With a mean-field microkinetic model on RPBE//rev-vdW-DF2 (worse than guessing on published processes), we obtain for thermal atomic layer deposition of Rh on the (111) face of rhodium from (η4-buta-1,3-diene)(η5-cyclopentadienyl)rhodium(I) and then N₂O (doses: 10 Pa for 2 s then 100 Pa for 10 s, with 5 s purges) (remark: this model missed its lab check; the precursor already loosens a ligand as it lands; the model has no sink for the precursor's carbon, so any that stays limits growth) a lowest deposition temperature within the ALD window, scanned from 50 to 400 °C of 400 °C.
Calculations on thermal Ir ALD on Ir(111) using (MeCp)Ir(COD) followed by N₂O (doses: 10 Pa for 2 s then 100 Pa for 10 s, with 5 s purges, cod: 1,5-cyclooctadiene) with a mean-field microkinetic model on r2SCAN+rVV10//rev-vdW-DF2 (worse than guessing on published processes) (remark: this model missed its lab check; the model has no sink for the precursor's carbon, so any that stays limits growth) yield a lowest deposition temperature within the ALD window, scanned from 50 to 400 °C of 350 °C.
With a mean-field microkinetic model on r2SCAN+rVV10//rev-vdW-DF2 (worse than guessing on published processes), we obtain for AB-type thermal ALD of Ru on Ru(0001) (A = Ru(Et)(Cp)(CO)2, B = O₃) (doses: 10 Pa for 2 s then 100 Pa for 10 s, with 5 s purges) (remark: this model missed its lab check; the model has no sink for the precursor's carbon, so any that stays limits growth) a lowest deposition temperature within the ALD window, scanned from 50 to 400 °C of 250 °C.